{"formula": "In₂RbKAs₂O", "sg": "Cm", "xc": "HSE06", "unit-cell edge length a [Å]": 12.99, "lattice constant b [Å]": 4.276, "unit-cell parameter c [Å]": 8.001, "mass per unit volume [g/cm^3]": 4.531, "mean NN distance [Å]": 2.525, "conventional unit cell angle β [°]": 121.0}
{"formula": "LaAgMo₂O₈ (silver lanthanum molybdate)", "sg": "I4̄", "case": "at 5 GPa", "xc": "r2SCAN", "unit-cell edge length a [Å]": 5.291, "unit-cell parameter c [Å]": 11.31, "mass per unit volume [g/cm^3]": 5.941, "mean NN distance [Å]": 1.888, "d_min(Ag–first shell) [Å]": 2.467, "maximum first-shell bond length around silver [Å]": 2.529}
{"formula": "Cd3ZnSeTe3", "sg": "Pmm2", "xc": "r2SCAN", "unit-cell edge length a [Å]": 4.475, "lattice constant b [Å]": 8.959, "unit-cell parameter c [Å]": 6.357, "mass per unit volume [g/cm^3]": 5.632, "mean NN distance [Å]": 2.660}
{"formula": "RhMnCaP₂", "sg": "I4̄m2", "xc": "r2SCAN", "unit-cell edge length a [Å]": 3.954, "unit-cell parameter c [Å]": 9.855, "mass per unit volume [g/cm^3]": 5.601, "mean NN distance [Å]": 2.445, "mean nearest-neighbour (NN) distance of phosphorus for a coordination number of 5 [Å]": 2.355}